DFT results

[LAK on r2SCAN geometries] amorphous InGaZnO4, O atom (bonded to 1 Ga and 2 Zn; 3.14 Å from the defect) at interstitial H (charge +1; as a hydroxyl; nearest metals Zn at 2.5 Å, Zn at 2.5 Å, In at 2.6 Å, Zn at 2.7 Å and Ga at 3.1 Å) (remark: such values missed their lab check; a learned potential made the glass; includes a lasting rearrangement of the glass): ¹⁷O quadrupolar coupling constant C_Q = 4.76 MHz